First-principles data

r2SCAN+rVV10 run on N₃TaZn₂ [Cmc2₁] finished: net magnetic moment = 0.00 μB per atom
r2SCAN+rVV10 run on GaMoSeTe₂ [R3m] finished: net magnetic moment = 0.00 μB per atom
r2SCAN meta-GGA run on NiY₃ [Pnma] finished: net magnetic moment = 0.18 μB per atom
r2SCAN meta-GGA run on Al₁₀BZn₆ [P3̄m1] finished: net magnetic moment = 0.00 μB per atom
r2SCAN meta-GGA run on As₂C₃Mo₂Ti₂ [P3̄m1] finished: net magnetic moment = 0.00 μB per atom
r2SCAN meta-GGA run on LaMoN₃ [R3c] finished: net magnetic moment = 0.00 μB per atom
r2SCAN meta-GGA run on Hf₂NSc [R3m] finished: net magnetic moment = 0.00 μB per atom
r2SCAN meta-GGA run on Li4Sr2CaGe2N6 [Cm] finished: net magnetic moment = 0.00 μB per atom
HSEsol run on ordered In₁₆SbTe₇.₅S₁₅.₅ [Pmm2] finished: net magnetic moment = 0.00 μB per atom
r2SCAN+rVV10 run on Ba₂La₂S₂Sb₃Th [I4/mmm] finished: net magnetic moment = 0.00 μB per atom
r2SCAN+rVV10 run on BiAsO3 [P-1] finished: net magnetic moment = 0.00 μB per atom
r2SCAN meta-GGA run on CMgN₃Zr₃ [Pm3̄m] finished: net magnetic moment = 0.00 μB per atom
r2SCAN+rVV10 run on CaCdGe₂N₄ [Pc] finished: net magnetic moment = 0.00 μB per atom
HSE06 hybrid DFT run on GeS₄Sr₃ [Pmn2₁] finished: net magnetic moment = 0.00 μB per atom
r2SCAN meta-GGA run on AlSi₁₁Y₁₆ [P4̄] finished: net magnetic moment = 0.00 μB per atom
HSE06 hybrid DFT run on magnesium telluride (MgTe) [Fm3̄m] finished: net magnetic moment = 0.00 μB per atom
r2SCAN meta-GGA run on Hf3ZrAsN4Te [P-3m1] finished: net magnetic moment = 0.00 μB per atom
r2SCAN+rVV10 run on Hg4Ge23 [Pm-3n] finished: net magnetic moment = 0.00 μB per atom
r2SCAN meta-GGA run on O₂₄SbTi₇Zr₄ [P1] finished: net magnetic moment = 0.00 μB per atom
r2SCAN meta-GGA run on BCu₁₁GdO₁₆P₃ [Cm] (remark: the magnetic order is undecided) finished: net magnetic moment = 0.22 μB per atom
r2SCAN meta-GGA run on AlTi3Sn7SbO16 [C2/m] finished: net magnetic moment = 0.00 μB per atom
HSE06+D3 run on rubidium germanium tribromide (RbGeBr₃) [R3m] finished: net magnetic moment = 0.00 μB per atom
r2SCAN meta-GGA run on Hf₁₆Mg₁₅N₃₂Zr [P4̄m2] finished: net magnetic moment = 0.00 μB per atom
r2SCAN meta-GGA run on Cu₃Po₃SeTa [Pma2] finished: net magnetic moment = 0.00 μB per atom